First-principles data

Q: What does DFT-PBEsol give for MgZn₃Se₃Te (112̄0) (space group P3m1, trigonal) (10.3 Å thick layer)?
A: The surface formation energy is 0.3 J m-2.